- electron-impact dissociative attachment of Si(O)H(OH) gas forming SiO(OH) and H⁻: r2SCAN-D4//ωB97X-D3(BJ) (remark: not checked against measurements) thermochemical threshold Eth(0 K) 2.87 eV